Simulation summary

| Crystal | Symmetry | Method | Result |
|---|---|---|---|
| tetragonal InNiCr₂ | P4mm | DFT (r2SCAN) | net spin moment 0.00 μB/atom |
| GaGeAs2 | Cm | hybrid DFT (HSE06) | computed E_g 1.12 eV |